Formula	Symmetry	System	Theory	Remark	Common logarithm of the equilibrium F-to-host atom ratio in solid solution at 100 °C	Common logarithm of the equilibrium F-to-host atom ratio in solid solution at 400 °C	Common logarithm of the equilibrium F-to-host atom ratio in solid solution at 800 °C
RuSi	Pm-3m	F_{i}, p(F2) = 1 bar, compound formation neglected	PBEsol on rescaled r2SCAN geometries	not checked against measurements	-40.1	-24.0	-16.5